Computed values

r2SCAN on HSE06 geometries gives Ru_Ge in rutile germanium oxide (space group P42/mnm, #136) (charge +1, spin 3/2, about D2h symmetry, nucleus: Ge with 6 O at 1.87 to 1.95 Å, 3.48 Å from the atom with the most spin, mean of 4 alike) (remark: the sign means little, as η is near 1) a CQ(⁷³Ge) of 18.2 MHz.
DD-PBE0 on HSE06 geometries predicts that Hf_Al-Ge_Al in aluminum nitride (AlN) (charge -1, spin 1/2, about Cs symmetry, nucleus: Ge with 3 N at 1.99 to 2.00 Å and 1 Hf at 2.59 Å, part of the defect, 2.59 Å from the atom with the most spin) has a CQ(⁷³Ge) of 62.6 MHz and a local spin population from Voronoi analysis of 0.169 electrons.
DD-PBE0 on HSE06 geometries gives Ge_Al-Ca_Al in α-aluminium oxide (space group R-3c, #167) (charge +2, spin 1, about C1 symmetry, nucleus: Ge with 6 O at 1.87 to 1.93 Å, part of the defect, 5.3 Å from the atom with the most spin) a CQ(⁷³Ge) of -4.66 MHz and a local spin population from Voronoi analysis of 0.000 electrons.